Q: What does hybrid DFT (HSE06) give for a Si dangling bond (three O back bonds) near the interface of SiO2 with the polar faces of 4H-SiC (4.6 Å into the amorphous SiO2 from interface 1, the Si face, (0001), of 4H-SiC against SiO2, total charge 0, reaction: Si• + NH3 → Si-NH2 + H) (remark: one path at one site in one model; the bonds that change differ from those named; not checked against measurements)?
A: The transition-state energy relative to the isolated neutral dangling bond and gas-phase NH3 is 0.63 eV and the FS energy referenced to the separated reactants, neutral dangling bond and gas-phase NH3 is 0.07 eV.

Task: estimate the hybrid DFT (HSE06) result for a Si dangling bond (backed by two Si and one Ge, a centre of the Pb family) near the interface of SiO2 on Si0.75Ge0.25(001) strained to Si (0.9 Å into the Si0.75Ge0.25 from interface 1, total charge 0, reaction: Si• + NH3 → Si-NH2 + H) (remark: one path at one site in one model; the bonds that change differ from those named; the released atom ends up bonded, not free; may include a change elsewhere in the stack; not checked against measurements).
Answer: transition-state energy relative to the isolated neutral dangling bond and gas-phase NH3 0.86 eV

Q: What does RPBE give for a Si dangling bond (backed by two N and one O) near the interface of Si4O5N2 on Si(001) (1.9 Å into the amorphous Si4O5N2 from interface 1, total charge 0, reaction: Si• + NH3 → Si-NH2 + H) (remark: one path at one site in one model; the bonds that change differ from those named; the released atom ends up bonded, not free; not checked against measurements)?
A: The transition-state energy relative to the isolated neutral dangling bond and gas-phase NH3 is 0.75 eV and the FS energy referenced to the separated reactants, neutral dangling bond and gas-phase NH3 is -0.15 eV.